Compound & Symmetry & Case & Functional & Remark & Surface energy γ [J m⁻²] & measured \\
\hline
AgInSe2 & P4/nmm & (100) surface, 3.9 Å film & MACE-MPA-0 (machine-learned potential) & - & 0.1 & - \\
WGeSi & Cmcm & (0 0 1) face, 9.2 Å thick & PET-OMat-S (machine-learned potential) & - & 1.7 & - \\
Co2Si-type dinickel germanide & - & (0 1 0) face, 3.8 Å thick & LDA & doubtful: it includes the strain energy of another functional's geometry & 2.0 & - \\
HfZr2Ni3Al3 & Amm2 & (010) surface, 5.9 Å film & PBE & doubtful: it includes the strain energy of another functional's geometry & 2.2 & - \\
Cs₄CdAsP & R3m & (112̄0) face, 15.5 Å thick & r2SCAN & - & 0.2 & - \\
indium bismuthide (InBi) & P4/nmm & (1 0 0) face, 7.3 Å thick & PBE & doubtful: it includes the strain energy of another functional's geometry & 0.3 & - \\
hcp silver & - & (0001) face, 4.8 Å thick & PBE & - & 0.7 & Ag (Fm-3m): mean surface energy 1.14 J/m² (crystal-vapour) \\
CuPt-ordered GaP₀.₅As₀.₅ & - & (112̄0) face, 3.9 Å thick & MACE-MPA-0 (machine-learned potential) & - & 0.6 & - \\
Ga₃PAs₂ & I4̄m2 & (1 0 0) face, 4.0 Å thick & r2SCAN+D3(BJ) & doubtful: it includes the strain energy of another functional's geometry & 0.7 & - \\
TaNbAsP & Imm2 & (0 1 0) face, 8.5 Å thick & PET-OMat-S (machine-learned potential) & - & 2.4 & - \\
wurtzite gallium phosphide & P6₃mc & (112̄0) face, 9.7 Å thick & revPBE & - & 0.6 & GaP (zinc-blende, F-43m): surface energy 1.9 J/m² ((110) face) \\
Al₂SiO₅ & Cmcm & (0 0 1) face, 9.1 Å thick & PBE & doubtful: it includes the strain energy of another functional's geometry & 1.2 & - \\